First-principles data

Hf3Nb2Ga3 (P63/mcm) | DFT-PBE | density of states within about 0.4 eV of the Fermi energy 0.537 states/eV per atom
SnPtSe4 (P-3m1), neutral V_Se defect (next to 3 Sn), 24 atoms/cell | PBE+D3(BJ) (remark: doubtful: it relaxed to a cell whose proportions differ from the given one's by over 8%) | density of states within about 0.4 eV of the Fermi energy 0.257 states/eV per atom
Fe2CoNi2 (I4mm), Al_Fe defect (next to 8 Fe and 4 Ni), 25% Al doping | DFT-PBE | density of states within about 0.4 eV of the Fermi energy 1.074 states/eV per atom | spin polarization around the Fermi energy -51.69 % | net spin magnetic moment per cell 12.34 μ_B | maximum atom-resolved spin moment 2.374 μ_B
LiPd2Sn (Fm-3m) | DFT-r2SCAN | density of states within about 0.4 eV of the Fermi energy 0.383 states/eV per atom